formula & space group & system & experimental value & functional & remark & result \\
\hline
HfGeSe3 & Pnma & - & - & DD-r2SCANH with spin-orbit coupling & - & offset of the lowest direct gap above the band gap computed with DD-r²SCANH 0.01 eV \\
magnesium niobium oxide Mg$_{3}$Nb$_{6}$O$_{11}$ & P-3m1, no. 164 & - & - & hybrid DFT (HSE06) & - & computed lowest direct bandgap 1.71 eV; computed band-gap energy (incl. SOC) 1.18 eV; volumetric mass density 5.72 g cm⁻³; E$_{hull}$ (compound itself excluded from the hull) -24 meV/atom \\
BaPd2Sn & Pnma & (101) surface & - & DFT (r2SCAN) & - & E$_{ads}$(H) from r2SCAN -0.74 eV; *CO adsorption energy ΔE from r2SCAN -1.886 eV; ΔE(H*) − ΔE(CO*) computed with r2SCAN 1.15 eV \\
chromium titanium vanadium telluride CrTiVTe$_{4}$ & Cm, no. 8 & - & - & DFT (r2SCAN) & - & highest magnetic moment on any atom 3.41 Bohr magnetons; magnetic polarization J 0.46 T; magnitude of the spin polarisation of the Fermi-level density of states 99 %; energy of the lowest non-ferromagnetic order relative to the ferromagnetic state 12 meV per magnetic atom \\
gallium bismuth arsenide Ga$_{4}$Bi$_{3}$As & P-43m, no. 215 & (211) face & - & r2SCAN+rVV10 & - & surface energy 0.67 J m⁻² \\
scandium oxide Sc$_{2}$O$_{3}$ & R-3c, no. 167 & beryllium in an interstitial position (Be$_\text{i}$) & - & DFT (r2SCAN) & - & change in cell volume induced by one extra beryllium atom 9.2 Å^3; change in total magnetization of the cell upon insertion of one Be atom 0.00 Bohr magnetons \\
AuK$_3$Te & Cmcm & neutral V$_{\mathrm{K}}$ center, potassium-rich environment & - & DFT (r2SCAN) & - & E$_{form}$ 2.63 eV \\
Sc$_{4}$SbTe$_{3}$ & I4/mmm, no. 139 & - & - & r2SCAN+rVV10 & - & elongation of the equilibrium crystal shape 1; equilibrium morphology flatness 1.089; Wulff-shape surface energy Σγ_hkl A$_{hkl}$/ΣA_hkl 0.61 J m⁻²; energy of formation for a particle 5 nanometres in size -1.135 eV per atom; sphericity (Wulff construction) 0.83 \\
Ga$_{2}$GeO$_{5}$ & Cmcm, no. 63 & - & - & the study of doping limits (r2SCAN, against HSE06's band edges) & - & n-type pinning energy below the CBM 0.69 eV; p-type doping limit above the VBM 2.27 eV \\
niobium telluride Nb$_{2}$Te & P4/nmm, no. 129 & - & - & isotropic Eliashberg theory in r2SCAN & - & T$_{c}$ obtained from the isotropic Eliashberg equations with the r²SCAN functional 9.7 K \\
BiLuSrBaO$_{6}$ & Pc, no. 7 & - & - & DFT (r2SCAN) & - & hydrogenic donor binding energy 20.6 meV; a$_{B}$* of a hydrogen-like donor 17.1 Å; static permittivity ε$_{s}$ in the screened Coulomb potential of a point charge 20.2 \\
Sc-Rh-Sn compound Sc$_{6}$Rh$_{2}$Sn & Immm, no. 71 & (100) face & - & DFT (r2SCAN) & - & E$_{vac}$ − E$_{F}$ 2.89 eV \\
Fe-Ga-Al compound Fe$_{6}$Ga$_{2}$Al & C2/m, no. 12 & - & - & DFT (r2SCAN) & - & volumetric mass density 7.39 g cm⁻³; E$_{hull}$ (compound itself excluded from the hull) 35 meV/atom; cohesive energy per atom 4.26 eV per atom; DOS(E$_{F}$) 0.32 per eV per atom \\
InSn3Te4 & P4/mmm & (001) surface & - & r2SCAN+rVV10 & - & surface energy 0.35 J m⁻² \\
Hf4InC3 & P63/mmc & - & - & DFT (r2SCAN) & - & volumetric mass density 11.93 g cm⁻³; E$_{hull}$ (compound itself excluded from the hull) 0 meV/atom; cohesive energy per atom 7.31 eV per atom; DOS(E$_{F}$) 0.19 per eV per atom \\
barium indium oxide Ba$_{2}$InO$_{4}$ & I4/mmm, no. 139 & - & - & DFT (r2SCAN) & - & elongation of the equilibrium crystal shape 1; equilibrium morphology flatness 1.3; Wulff-shape surface energy Σγ_hkl A$_{hkl}$/ΣA_hkl 0.685 J m⁻²; energy of formation for a particle 5 nanometres in size -2.183 eV per atom \\
ZnCd$_{8}$Be$_{7}$Si$_{16}$As$_{32}$ & I-4, no. 82 & (110) face & - & DFT (r2SCAN) & - & surface energy 0.73 J m⁻² \\
Ag$_{2}$KSbS$_{4}$ & I-42m, no. 121 & (001) face & - & r2SCAN+rVV10 & may be polar & surface energy 0.72 J m⁻² \\
CuTaO3 & C2/m & - & - & DFT (r2SCAN) & - & formation energy per atom -2.28 eV per atom \\
Ag$_{2}$NaKGeS$_{4}$ & F222, no. 22 & - & - & r2SCAN+rVV10 & - & average volume per atom 23.1 Å³/atom \\
yttrium gallium silicide Y$_{3}$Ga$_{3}$Si & Imm2, no. 44 & - & - & DFT (r2SCAN) & - & volumetric mass density 5.42 g cm⁻³; E$_{hull}$ (compound itself excluded from the hull) 33 meV/atom; cohesive energy per atom 4.44 eV per atom; DOS(E$_{F}$) 0.44 per eV per atom \\
niobium arsenide NbAs & P-6m2, no. 187 & - & - & DFT (r2SCAN) & - & net spin moment 0.00 Bohr magnetons per atom \\
Ba$_{2}$GeTe$_{2}$Se$_{2}$ & P2$_{1}$/m, no. 11 & - & - & DFT (r2SCAN) & - & G-modulus 14 GPa; elastic modulus (E) 35 GPa \\
Sb$_{2}$SiO$_{5}$ & Cmc2$_{1}$, no. 36 & - & - & hybrid DFT (HSE06) & - & formation energy per atom -1.82 eV per atom \\
GdNa$_{3}$I$_{2}$Br$_{4}$ & P2$_{1}$/c, no. 14 & - & - & DFT (r2SCAN) & - & volumetric mass density 4.05 g cm⁻³; E$_{hull}$ (compound itself excluded from the hull) 17 meV/atom; cohesive energy per atom 3.30 eV per atom \\
scheelite WCaO$_{4}$ & - & - & shear modulus = 37.41 GPa (tetragonal, 293 K, Hill average of single-crystal elastic constants), Young's modulus = 96 GPa & DFT (r2SCAN) & - & G-modulus 38 GPa; elastic modulus (E) 99 GPa \\
ilmenite-type VCuO$_{3}$ & R-3, no. 148 & yttrium incorporated on the vanadium sublattice (Y$_\text{V}$) & - & the study of a defect (r2SCAN, against HSE06's band edges) & - & E$_{f}$(defect) at E$_{F}$ = (E$_{V}$ + E$_{C}$)/2 for the most favorable chemical potentials 3.18 eV \\
CaAgF4 & I4/mcm & - & - & DFT (r2SCAN) & - & bulk elastic modulus 81 GPa \\
vanadium carbide V$_{8}$C$_{7}$ & P4$_{3}$32, no. 212 & oxygen in an interstitial position (O$_\text{i}$) & - & DFT (LDA) & - & binding energy E$_{b}$ of one inserted O atom 2.76 eV; change in cell volume induced by one extra oxygen atom 1.2 Å^3; change in total magnetization of the cell upon insertion of one O atom 0.00 Bohr magnetons \\
AlGdO$_{3}$ perovskite & Pnma, no. 62 & - & - & DFT (r2SCAN) & - & elongation of the equilibrium crystal shape 1.05; equilibrium morphology flatness 1.047; Wulff-shape surface energy Σγ_hkl A$_{hkl}$/ΣA_hkl 1.64 J m⁻²; energy of formation for a particle 5 nanometres in size -3.440 eV per atom \\
strontium hafnium oxide Sr$_{2}$HfO$_{4}$ & P4$_{2}$/ncm, no. 138 & - & - & hybrid DFT (HSE06) & - & computed energy band gap 5.42 eV \\
calcium copper tin oxide Ca$_{23}$CuSn$_{4}$O$_{32}$ & Amm2, no. 38 & (100) face & - & DFT (r2SCAN) & - & surface energy 0.77 J m⁻² \\